With DFT-r2SCAN, we obtain for an O atom (bonded to 1 In and 2 Ga; 3.17 Å from the defect) at an O vacancy holding one H (charge -1; as H on metal; the missing O was bonded to 2 In and 1 Ga; nearest metals Ga at 1.7 Å, In at 1.8 Å, In at 2.2 Å, Ga at 3.3 Å and Zn at 3.5 Å) in melt-quenched amorphous InGaZnO4 (quench rate 3 K/ps) (remark: such values missed their lab check; a learned potential made the glass; it may ionize in a larger cell; metals trap two of the electrons, and in HSE06 such forms are almost never as stable as charge +1) a quadrupole coupling C_Q of ¹⁷O of 5.60 MHz and a field-gradient asymmetry η of 0.21.